* Pt [Fm-3m], (311) surface, 3.5 Å film: HSE12s density of states within about 0.2 eV of the Fermi level 1.086 states/eV per atom